First-principles data

Mn5 Si1 [P-62m, No. 189] was studied in PET-OMat-S (machine-learned potential) (remark: without LO-TO splitting), where its highest-frequency Γ mode without LO–TO splitting equals 376 1/cm.
Within DFT-LDA, Au2 Cs1 P1 [Cmcm, No. 63] (remark: doubtful: it includes the strain energy of another functional's geometry) is found to have a heat of formation of -0.3 eV atom⁻¹.
Within BEEF-vdW, the (100) surface of LaNiSiN [P4/nmm] (9.5 Å film) is found to have a density of states within about 0.2 eV of the Fermi energy of 0.534 states/eV per atom.
Within HSE, C1 Cr1 N2 Ti2 [Immm, No. 71] is found to have a density of states within about 0.2 eV of the Fermi energy of 0.153 states/eV per atom, a degree of spin polarisation around E_F of -43.71 % and a highest spin moment of any atom of 2.458 μ_B.
Within r²SCAN, the B_{i}^{0} defect in Ag1 Al5 [P3m1, No. 156] (simulation box of 48 atoms) is found to have a maximum displacement of a host atom from its unrelaxed position of 0.133 Å.
The Cd_{Bi} defect (site 1 of 2) in Bi2 Ca1 O6 Ru1 [R3, No. 146] (sublattice concentration 1/6) was studied in TASK, where its density of states within about 0.4 eV of the Fermi energy equals 0.267 states/eV per atom, its degree of spin polarisation around E_F equals -99.89 %, its total magnetic moment per cell equals 7 μ_B and its highest spin moment of any atom equals 1.883 μ_B.
Within HLE16, Bi2 Sb4 Se1 Te8 [Cm, No. 8] is found to have a directional harmonic mean hole mass ⟨1/m_h*⟩⁻¹ of 0.241 mₑ.
Within r²SCAN, As1 Se5 Y6(010) surface [C2/m, No. 12] (thickness t = 6.0 Å) is found to have a vacuum work function of 2.6 eV.
Within PET-OMat-S (machine-learned potential), Co3 V1(0001) surface [R-3m, No. 166] (thickness t = 19.9 Å) is found to have a surface energy γ of 2.5 J/m².
The (11-20) surface of RbCoBiCl6 [P312] (6.7 Å film) was studied in r²SCAN+rVV10 (remark: doubtful: it includes the strain energy of another functional's geometry), where its surface energy γ equals 0.1 J/m².
Within HSE, PdPt3Si8 [C2/m] is found to have a V/N of 16 Å³ per atom.
V8AlGe2 [C2/m] was studied in r²SCAN, where its Debye temperature from elastic constants equals 502.5 K.
The S_{Se}^{0} defect in Nb1 S2 Se2 Sn1 [P-3m1, No. 164] (24-site supercell, all Δμ = 0 relative to the elemental phases) was studied in rVV10, where its ΔE_f equals -0.5 eV.
The (100) surface of SiGe [C2] (7.9 Å film, hydrogen-capped) was studied in r²SCAN, where its CBM depth below vacuum equals 3.2 eV.
Within r²SCAN, the Mn_{N}^{0} defect in Mn6 N1 [C2/m, No. 12] (simulation box of 28 atoms) is found to have a density of states within about 0.4 eV of the Fermi energy of 1.074 states/eV per atom.
Au1 Cu4 Pd2 [Cmcm, No. 63] was studied in EAM (force field) (remark: doubtful: it relaxed to a cell whose proportions differ from the given one's by over 8%), where its transverse sound velocity v_t of the polycrystalline aggregate equals 1.750 km/s and its Debye temperature from elastic constants equals 246.6 K.
C1 Hf1 N1 Ta1 [R-3m, No. 166] was studied in r²SCAN+SOC (remark: doubtful: it includes the strain energy of another functional's geometry), where its heat of formation equals -1.2 eV atom⁻¹.
B2 K4 Li1 Na1 P4 [Cm, No. 8] was studied in SOGGA, where its heat of formation equals -0.3 eV atom⁻¹.
Within DFT-LDA, Ir1 O6 Sc2 [P42/mnm, No. 136] is found to have a theoretical energy band gap of 0.0 eV.
Cu1 Ge2 La2 Ni1(11-20) surface [P-6m2, No. 187] (thickness t = 6.2 Å) was studied in r²SCAN+rVV10, where its vacuum work function equals 3.6 eV.
The Sr_{La} defect (site 1 of 2) in Ca1 La5 S8 [I-4, No. 82] (sublattice concentration 1/10) was studied in GGA-PBEsol, where its cell length a equals 8.597 Å, its c equals 8.619 Å, its avg. dopant–NN distance (8 neighbors) equals 3.017 Å and its lattice volume change on a per-atom basis equals 0.508 %.
A (100)-oriented film of Hf1 Mg1 Sc1 (thickness ≈ 8 Å, Zn substituted for the outermost Mg) was studied in HSE12+SOC, where its density of states within about 0.2 eV of the Fermi energy equals 0.616 states/eV per atom.
An ultrathin sheet of Np1 O5 Se1 [P21/m, No. 11] (number of layers: 1) was studied in rVV10 (remark: doubtful: the cells may be in different spin or electronic states, so their differences needn't come from the stated change), where its CBM depth below vacuum equals 5.9 eV.
Within r²SCAN+D4+SOC, LaAuS2 [Pnnm] is found to have a theoretical widest DOS gap near the Fermi level E_F of 1.660 eV and a theoretical energy separation between the highest filled and lowest empty states of 1.660 eV.